Simulation summary

With r2SCAN, we obtain for Ta4GeC2As (P-6m2) an ε<sub>2</sub> at 0.5 eV excluding the intraband (Drude) term of 46, an ε<sub>2</sub> at 0.75 eV excluding the intraband (Drude) term of 28, an ε<sub>2</sub> at 1 eV excluding the intraband (Drude) term of 30, an ε<sub>2</sub> at 1.25 eV excluding the intraband (Drude) term of 37, an ε<sub>2</sub> at 1.5 eV excluding the intraband (Drude) term of 32 and an ε<sub>2</sub> at 2 eV excluding the intraband (Drude) term of 26.

Calculations on TaRu<sub>2</sub>Zn (P4/mmm) with r2SCAN yield an ε<sub>2</sub> at 0.5 eV excluding the intraband (Drude) term of 43, an ε<sub>2</sub> at 0.75 eV excluding the intraband (Drude) term of 13, an ε<sub>2</sub> at 1 eV excluding the intraband (Drude) term of 7.3, an ε<sub>2</sub> at 1.25 eV excluding the intraband (Drude) term of 12, an ε<sub>2</sub> at 1.5 eV excluding the intraband (Drude) term of 15 and an ε<sub>2</sub> at 2 eV excluding the intraband (Drude) term of 21.

With r2SCAN, we obtain for Ti2W2Mn (I4/mmm) an ε<sub>2</sub> at 3 eV excluding the intraband (Drude) term of 19 and an ε<sub>2</sub> at 5 eV excluding the intraband (Drude) term of 16.

With r2SCAN, we obtain for Sr<sub>2</sub>Au<sub>6</sub>Ge<sub>3</sub> (P-62m) an ε<sub>2</sub> at 0.5 eV excluding the intraband (Drude) term of 50, an ε<sub>2</sub> at 0.75 eV excluding the intraband (Drude) term of 35, an ε<sub>2</sub> at 1 eV excluding the intraband (Drude) term of 44, an ε<sub>2</sub> at 1.25 eV excluding the intraband (Drude) term of 26, an ε<sub>2</sub> at 1.5 eV excluding the intraband (Drude) term of 23 and an ε<sub>2</sub> at 2 eV excluding the intraband (Drude) term of 15.

Calculations on TiVGeC (P6<sub>3</sub>mc) with r2SCAN yield an ε<sub>2</sub> at 0.5 eV excluding the intraband (Drude) term of 25, an ε<sub>2</sub> at 0.75 eV excluding the intraband (Drude) term of 42, an ε<sub>2</sub> at 1 eV excluding the intraband (Drude) term of 48, an ε<sub>2</sub> at 1.25 eV excluding the intraband (Drude) term of 23, an ε<sub>2</sub> at 1.5 eV excluding the intraband (Drude) term of 16 and an ε<sub>2</sub> at 2 eV excluding the intraband (Drude) term of 17.

Calculations on LaAtBr (Cmcm) with r2SCAN+rVV10 yield an ε<sub>2</sub> at 3 eV excluding the intraband (Drude) term of 0.76 and an ε<sub>2</sub> at 5 eV excluding the intraband (Drude) term of 5.3.

With r2SCAN, we obtain for YbAg<sub>2</sub> (Imma) an ε<sub>2</sub> at 3 eV excluding the intraband (Drude) term of 3.9 and an ε<sub>2</sub> at 5 eV excluding the intraband (Drude) term of 4.2.

Calculations on Ba<sub>2</sub>TaO<sub>4</sub> (I4/mmm) with r2SCAN yield an ε<sub>2</sub> at 0.5 eV excluding the intraband (Drude) term of 14, an ε<sub>2</sub> at 0.75 eV excluding the intraband (Drude) term of 3.9, an ε<sub>2</sub> at 1 eV excluding the intraband (Drude) term of 1.4, an ε<sub>2</sub> at 1.25 eV excluding the intraband (Drude) term of 0.42, an ε<sub>2</sub> at 1.5 eV excluding the intraband (Drude) term of 0.17 and an ε<sub>2</sub> at 2 eV excluding the intraband (Drude) term of 0.35.

With r2SCAN, we obtain for Ce<sub>2</sub>Zn<sub>5</sub>Sn (Cmcm) an ε<sub>2</sub> at 3 eV excluding the intraband (Drude) term of 16 and an ε<sub>2</sub> at 5 eV excluding the intraband (Drude) term of 8.4.

With r2SCAN, we obtain for Ti<sub>5</sub>FeRh<sub>4</sub> (P4/mmm) an ε<sub>2</sub> at 3 eV excluding the intraband (Drude) term of 21 and an ε<sub>2</sub> at 5 eV excluding the intraband (Drude) term of 13.

Calculations on ordered YGe<sub>0.5</sub>Si<sub>0.5</sub> (Amm2) with r2SCAN yield an ε<sub>2</sub> at 0.5 eV excluding the intraband (Drude) term of 9.1, an ε<sub>2</sub> at 0.75 eV excluding the intraband (Drude) term of 21, an ε<sub>2</sub> at 1 eV excluding the intraband (Drude) term of 20, an ε<sub>2</sub> at 1.25 eV excluding the intraband (Drude) term of 15, an ε<sub>2</sub> at 1.5 eV excluding the intraband (Drude) term of 13 and an ε<sub>2</sub> at 2 eV excluding the intraband (Drude) term of 12.

Calculations on SrAu4Sn12 (Im-3) with r2SCAN yield an ε<sub>2</sub> at 3 eV excluding the intraband (Drude) term of 15 and an ε<sub>2</sub> at 5 eV excluding the intraband (Drude) term of 4.5.